First-principles data

formula  system  theory  remark  accepting-mode phonon energy ħΩ for charge state 0, along the 0/-1 configuration coordinate [meV]  E(q = -1, R_eq of q = 0) − E(q = -1, R_eq of q = -1) [eV]  S_HR in charge state -1, from the geometry of charge state 0  accepting-mode phonon energy ħΩ for charge state -1, along the 0/-1 configuration coordinate [meV]  0 K emission peak width (FWHM) for capture of a CBM electron by the 0 charge state [eV]
β-silicon nitride  aluminum substituting for silicon, net spin moment: 1 μB for charge 0, 0 μB for charge -1  r²SCAN  such values missed their lab check  41  0.43  4.7  71  0.54